| Formula | Theory | Remark | Result |
|---|---|---|---|
| amorphous Si26.5Zr7.6La6O24.5N35.3 | r²SCAN+rVV10 | a learned potential made the glass | Cahill-Pohl minimum thermal conductivity at 300 K 1.1 W/(m K); Cahill-Pohl minimum thermal conductivity at high temperature 1.4 W/(m K); longitudinal speed of sound 6.53 km/s; transverse speed of sound 3.53 km/s |
| amorphous Sn19.4Zn13.2Al6.2O61.2 | r²SCAN+rVV10 | a learned potential made the glass; this method failed its lab check; its conductivities tend to be low | Allen-Feldman thermal conductivity at 300 K 0.800 W/(m K); thermal diffusivity at 300 K 0.312 mm²/s |